r2SCAN with spin-orbit coupling, ΔSCF scaled to measurement gives monoclinic LaTaOF₆ (space group P2₁, No. 4) an energy of Bi³⁺'s A band in absorption of 5.44 eV.